With r2SCAN meta-GGA, we obtain for CdAlBiTe (Pca21) a mass density of 5.89 g/cm³, an energy above the lowest-energy combination of other phases of 6 meV per atom and an atomisation energy per atom of 2.59 eV atom⁻¹.
With r2SCAN meta-GGA, we obtain for PtSnSe (P213) a mass density of 10.34 g/cm³, an energy above the lowest-energy combination of other phases of 7 meV per atom and an atomisation energy per atom of 4.46 eV atom⁻¹.
With r2SCAN meta-GGA, we obtain for half-Heusler SnCuMg a mass density of 5.82 g/cm³, an energy above the lowest-energy combination of other phases of -33 meV per atom, an atomisation energy per atom of 3.14 eV atom⁻¹ and a density of states at the Fermi level of 0.33 per eV per atom.
Calculations on Co15Fe2Y2 (R-3m) with r2SCAN meta-GGA yield a mass density of 8.08 g/cm³, an energy above the lowest-energy combination of other phases of 18 meV per atom, an atomisation energy per atom of 4.75 eV atom⁻¹ and a density of states at the Fermi level of 0.66 per eV per atom.
Calculations on Bi3Pt2Sb (P2_1) with r2SCAN meta-GGA yield a mass density of 12.55 g/cm³, an energy above the lowest-energy combination of other phases of 18 meV per atom, an atomisation energy per atom of 3.78 eV atom⁻¹ and a density of states at the Fermi level of 0.25 per eV per atom.
Calculations on gamma-copper molybdate with r2SCAN+U yield a mass density of 4.84 g/cm³ and an energy above the lowest-energy combination of other phases of 17 meV per atom.
Calculations on In5Ag2Sr (Immm) with r2SCAN meta-GGA yield a mass density of 7.24 g/cm³, an energy above the lowest-energy combination of other phases of 22 meV per atom, an atomisation energy per atom of 2.70 eV atom⁻¹ and a density of states at the Fermi level of 0.32 per eV per atom.
With r2SCAN meta-GGA, we obtain for scandium zirconate (P-1) a mass density of 4.81 g/cm³, an energy above the lowest-energy combination of other phases of 21 meV per atom and an atomisation energy per atom of 7.32 eV atom⁻¹.
With r2SCAN+rVV10, we obtain for Bi4Au4Rb (P4_2/nmc) a mass density of 11.25 g/cm³, an energy above the lowest-energy combination of other phases of 16 meV per atom, an atomisation energy per atom of 3.00 eV atom⁻¹ and a density of states at the Fermi level of 0.27 per eV per atom.
Calculations on ScY7O12 (C2/c) with r2SCAN meta-GGA yield a mass density of 4.91 g/cm³, an energy above the lowest-energy combination of other phases of 14 meV per atom and an atomisation energy per atom of 7.21 eV atom⁻¹.
Calculations on IrPtTe3 (R-3m) with vdW-DF3-opt2 yield a mass density of 10.73 g/cm³, an energy above the lowest-energy combination of other phases of 55 meV per atom and a density of states at the Fermi level of 0.58 per eV per atom.
Calculations on Zr4ZnGa3 (Imm2) with r2SCAN meta-GGA yield a mass density of 6.92 g/cm³, an energy above the lowest-energy combination of other phases of 28 meV per atom, an atomisation energy per atom of 4.69 eV atom⁻¹ and a density of states at the Fermi level of 0.69 per eV per atom.